Computed values

- CsLiFeS₂ (Cmme, #67): r²SCAN elastic tensor component C44 15.6 GPa, elastic tensor component C55 25.5 GPa, elastic tensor component C66 20.3 GPa
- chalcopyrite CuBSe₂: r²SCAN elastic tensor component C11 151 GPa, elastic tensor component C12 69.7 GPa, elastic tensor component C13 74.8 GPa, elastic tensor component C33 139 GPa, elastic tensor component C44 69.1 GPa, elastic tensor component C66 73.8 GPa
- Rb₄La₃BiSe₈ (R3̄m, #166): r2SCAN+rVV10 elastic tensor component C11 70.1 GPa, elastic tensor component C12 21.2 GPa, elastic tensor component C13 23.6 GPa, elastic tensor component C33 55.7 GPa, elastic tensor component C44 23.5 GPa, elastic tensor component C14 -10.0 GPa
- AuBi₃ (P2₁/m, #11): r2SCAN+rVV10 elastic tensor component C11 54.4 GPa, elastic tensor component C12 43.2 GPa, elastic tensor component C13 48.2 GPa, elastic tensor component C22 74.9 GPa, elastic tensor component C23 49.0 GPa, elastic tensor component C33 65.4 GPa
- Ni₇PtAs₂ (I4/mmm, #139): r²SCAN elastic tensor component C11 223 GPa, elastic tensor component C12 168 GPa, elastic tensor component C13 166 GPa, elastic tensor component C33 227 GPa, elastic tensor component C44 82.2 GPa, elastic tensor component C66 85.5 GPa
- CuCoAs₂O₇ (P1, #1): r2SCAN+U elastic tensor component C45 4.7 GPa, elastic tensor component C46 0.6 GPa, elastic tensor component C56 -4.6 GPa
- SrAgAs (P6₃/mmc, #194): r²SCAN elastic tensor component C11 131 GPa, elastic tensor component C12 47.2 GPa, elastic tensor component C13 24.9 GPa, elastic tensor component C33 71.8 GPa, elastic tensor component C44 29.4 GPa
- HoNiGa (Pnma): r²SCAN elastic tensor component C11 146 GPa, elastic tensor component C12 49.2 GPa, elastic tensor component C13 79.9 GPa, elastic tensor component C22 175 GPa, elastic tensor component C23 104 GPa, elastic tensor component C33 146 GPa